When Ni<sub>i</sub> in cubic dysprosium sesquioxide is calculated with DD-RSH-CAM, the Ni–O nearest-neighbour bond length for charge +4 is 2.00 Å, the Ni–O nearest-neighbour bond length for charge +2 is 2.14 Å, the Ni–O nearest-neighbour bond length for charge +1 is 1.91 Å and the Ni–O nearest-neighbour bond length for charge 0 is 1.81 Å.
When Ni<sub>Ti</sub> in tetragonal perovskite barium metatitanate is calculated with DFT-r2SCAN (remark: the perfect host is probably unstable at 0 K; this charge state isn't settled), the Ni–O nearest-neighbour bond length for charge +2 is 1.84 Å and the Δr(Ni) from the lattice site, q = +2 is 0.42 Å.